{"compound": "ordered Mg0.2Cd0.2Zn0.6Te", "space_group": "R3m", "method": "HSE06", "calculated band gap [eV]": 1.98}
{"compound": "PbGe3O8", "space_group": "Cmmm", "system": "using the SnGe3O8 cell parameters", "method": "HLE17", "calculated band gap [eV]": 1.06}
{"compound": "Y3ScC2Te2", "space_group": "P3m1", "system": "using the Y3ScC2Se2 cell parameters", "method": "HSE06", "calculated band gap [eV]": 0.00}
{"compound": "CaTiN2", "space_group": "Pmmn", "method": "HSE06", "calculated band gap [eV]": 1.80}